DFT results

[MS1] PdPtScZr [F-43m, #216], (110)-oriented surface, thickness t = 4.6 Å (remark: doubtful: it includes the strain energy of another functional's geometry): surface energy per unit area = 1.30 J m⁻²
[PET-OMAD-S (machine-learned potential)] Al5As2P2Sb [Cm, #8], (010)-oriented surface, thickness t = 4.0 Å: surface energy per unit area = 0.68 J m⁻²